Computed values

bare copper(111), reaction Hf(NMe2)4 → Hf(NMe2)3* + NMe2* (Hf(NMe2)4 = tetrakis(dimethylamido)hafnium) at a full inhibitor layer of butanethiol (bound by BuSH → C4H9S* + ½ H2; 6.1 per nm²), A = 1.48 nm², P = 10 Pa by transition-state theory on optB88-vdW//r2SCAN+rVV10 (remark: not checked against measurements; a surface atom is drawn up, over an unknown barrier; from a constrained structure, not a true saddle; its electronic state is in doubt; the final products' energy is unknown; with estimated vibrations) => log10(r_net / s⁻¹) per site at 150 °C, competing reactions neglected -42.1, log10(r_net / s⁻¹) per site at 250 °C, competing reactions neglected -35.1, log10(r_net / s⁻¹) per site at 350 °C, competing reactions neglected -30.3
amorphous Al2O3 surface with an OH density of 7.2 nm⁻², reaction O-H* + MoO2Cl2 → O-MoO2Cl* + HCl at a full inhibitor layer of acetylacetone (enol) (bound by Hacac + OH* → C5H7O2* + H2O; 3.6 per nm²), A = 1.11 nm², P = 10 Pa by transition-state theory on optB88-vdW//r2SCAN+rVV10 (remark: not checked against measurements; one patch of a glass that a learned potential made; the slab has a lower form; with estimated vibrations) => log10(r_net / s⁻¹) per site at 250 °C, competing reactions neglected -6.7, log10(r_net / s⁻¹) per site at 400 °C, competing reactions neglected -5.3, log10(r_net / s⁻¹) per site at 550 °C, competing reactions neglected -4.4
bare molybdenum(110), reaction Ru(chd)(CO)3 → Ru(chd)(CO)2* + CO* (Ru(chd)(CO)3 = tricarbonyl(1,3-cyclohexadiene)ruthenium), A = 1.12 nm², P = 10 Pa by transition-state theory on optB88-vdW//r2SCAN+rVV10 (remark: r2SCAN+rVV10 missed its lab check on sticking probabilities; the product can fall back, so it assumes a further step that takes 1 s) => log10(r_net / s⁻¹) per site at 150 °C, competing reactions neglected 1.7, log10(r_net / s⁻¹) per site at 250 °C, competing reactions neglected 1.5, log10(r_net / s⁻¹) per site at 350 °C, competing reactions neglected 1.3, log10(r_net / s⁻¹) per site at 450 °C, competing reactions neglected 1.2
amorphous HfO2 surface with an OH density of 6.7 nm⁻², reaction O-H* + PH3 → O-PH2* + H2, A = 1.19 nm², P = 10 Pa by transition-state theory on HSE06-D3(BJ)//r2SCAN+rVV10 (remark: r2SCAN+rVV10 missed its lab check on sticking probabilities; a lower path may exist; one patch of a glass that a learned potential made; with estimated vibrations) => log10(r_net / s⁻¹) per site at 150 °C, competing reactions neglected -20.4, log10(r_net / s⁻¹) per site at 250 °C, competing reactions neglected -16.3, log10(r_net / s⁻¹) per site at 350 °C, competing reactions neglected -13.5, log10(r_net / s⁻¹) per site at 450 °C, competing reactions neglected -11.5
clean (100) surface of TiN, reaction [C2H6N]* + Ru(PhEt)(Et-chd) → [C2H6N]Ru(PhEt)* + Et-chd (Ru(PhEt)(Et-chd) = (1-ethyl-1,4-cyclohexadiene)(ethylbenzene)ruthenium) at a full inhibitor layer of bis(dimethylamino)dimethylsilane (bound by SiMe2(NMe2)2 → SiC4H12N* + C2H6N*; 1.1 per nm²), less one molecule per cell,, A = 1.78 nm², P = 10 Pa by transition-state theory on optB88-vdW//r2SCAN+rVV10 (remark: not checked against measurements; from a constrained structure, not a true saddle; its electronic state is in doubt; with estimated vibrations) => log10(r_net / s⁻¹) per site at 150 °C, competing reactions neglected -30.9, log10(r_net / s⁻¹) per site at 250 °C, competing reactions neglected -24.0, log10(r_net / s⁻¹) per site at 350 °C, competing reactions neglected -20.3
bare tungsten(110), reaction [S]* + MoCp2H2 → H* + [S]MoH(C5H5)2* (MoCp2H2 = bis(cyclopentadienyl)dihydridomolybdenum) at a full inhibitor layer of butanethiol (bound by BuSH → C4H9* + S* + ½ H2; 2.7 per nm²), A = 1.48 nm², P = 10 Pa by transition-state theory on optB88-vdW//r2SCAN+rVV10 (remark: not checked against measurements; a spectator ligand has slipped on or left its metal; with estimated vibrations) => log10(r_net / s⁻¹) per site at 150 °C, competing reactions neglected -21.5, log10(r_net / s⁻¹) per site at 250 °C, competing reactions neglected -17.5, log10(r_net / s⁻¹) per site at 350 °C, competing reactions neglected -14.8
OH- and NH-terminated β-Si3N4(0001) (6.0 OH/nm², 6.0 NH/nm²), reaction O-H* + RuCp2 → O-Ru(C5H5)* + CpH (RuCp2 = bis(cyclopentadienyl)ruthenium), A = 1.50 nm², P = 10 Pa by transition-state theory on r2SCAN+rVV10 (remark: this method missed its lab check on sticking probabilities; the slab has a lower form) => log10(r_net / s⁻¹) per site at 150 °C, competing reactions neglected -19.5, log10(r_net / s⁻¹) per site at 250 °C, competing reactions neglected -14.7, log10(r_net / s⁻¹) per site at 350 °C, competing reactions neglected -11.5, log10(r_net / s⁻¹) per site at 450 °C, competing reactions neglected -9.3
monoclinic ZrO2(-111), hydroxylated (4.5 bridging OH per nm²), reaction RuCpEt(CO)2 → Ru(C5H5)Et(CO)* + CO (RuCpEt(CO)2 = dicarbonyl(cyclopentadienyl)(ethyl)ruthenium), A = 1.33 nm², P = 10 Pa by transition-state theory on rev-vdW-DF2//r2SCAN+rVV10 (remark: this method missed its lab check on sticking probabilities; with estimated vibrations) => log10(r_net / s⁻¹) per site at 150 °C, competing reactions neglected -15.8, log10(r_net / s⁻¹) per site at 250 °C, competing reactions neglected -13.0, log10(r_net / s⁻¹) per site at 350 °C, competing reactions neglected -11.1, log10(r_net / s⁻¹) per site at 450 °C, competing reactions neglected -9.7
amorphous SiO2 surface with an OH density of 4.1 nm⁻², reaction O-H* + MoOF4 → O-MoOF3* + HF at a full inhibitor layer of bis(dimethylamino)dimethylsilane (bound by SiMe2(NMe2)2 + H* → SiC4H12N* + C2H7N; 2.1 per nm²), less one molecule per cell,, A = 1.45 nm², P = 10 Pa by transition-state theory on rev-vdW-DF2//r2SCAN+rVV10 (remark: not checked against measurements; one patch of a glass that a learned potential made; the reference layer relaxed to a lower form; the slab has a lower form; with estimated vibrations) => log10(r_net / s⁻¹) per site at 250 °C, competing reactions neglected -2.2, log10(r_net / s⁻¹) per site at 400 °C, competing reactions neglected -1.8, log10(r_net / s⁻¹) per site at 550 °C, competing reactions neglected -1.6
wurtzite CoO(0001) with 5.7 bridging OH per nm² (a model of cobalt's native oxide), reaction Ru(EtCp)2 → C14H17Ru* + H* (by C-H scission, and then H2O leaves to the gas; Ru(EtCp)2 = bis(ethylcyclopentadienyl)ruthenium) at a full inhibitor layer of acetylacetone (enol) (bound by Hacac + OH* → C5H7O2* + H2O; 2.8 per nm²), 1.40 nm² cell, gas at 10 Pa by transition-state theory on rev-vdW-DF2//r2SCAN+rVV10 (remark: not checked against measurements; from a constrained structure, not a true saddle; other bonds change too; the highest top is that of the by-product's leaving; the true top may be higher; this method nearly closes the oxide's gap; with estimated vibrations) => log10(r_net / s⁻¹) per site at 150 °C, competing reactions neglected -28.7, log10(r_net / s⁻¹) per site at 250 °C, competing reactions neglected -23.5, log10(r_net / s⁻¹) per site at 350 °C, competing reactions neglected -19.9
bare Ru(0001), reaction MoCl5 → MoCl4* + Cl* at a full inhibitor layer of aniline (bound by aniline → C6H6N* + ½ H2; 1.9 per nm²), less one molecule per cell,, 1.57 nm² cell, gas at 10 Pa by transition-state theory on r2SCAN+rVV10 (remark: not checked against measurements; an unconfirmed saddle; other bonds change too; the product can fall back, so it assumes a further step that takes 1 s; with estimated vibrations) => log10(r_net / s⁻¹) per site at 250 °C, competing reactions neglected 4.0, log10(r_net / s⁻¹) per site at 400 °C, competing reactions neglected 3.4, log10(r_net / s⁻¹) per site at 550 °C, competing reactions neglected 3.0
Si(100)-(2×1) with two H per dimer, one on each dimer atom, reaction AcOH → C2H4O2* (in which the surface's Si-Si bond parts; AcOH = acetic acid), A = 1.18 nm², P = 10 Pa by transition-state theory on rev-vdW-DF2//r2SCAN+rVV10 (remark: this method missed its lab check on sticking probabilities; with estimated vibrations) => log10(r_net / s⁻¹) per site at 150 °C, competing reactions neglected -14.6, log10(r_net / s⁻¹) per site at 250 °C, competing reactions neglected -11.8, log10(r_net / s⁻¹) per site at 350 °C, competing reactions neglected -9.8, log10(r_net / s⁻¹) per site at 450 °C, competing reactions neglected -9.2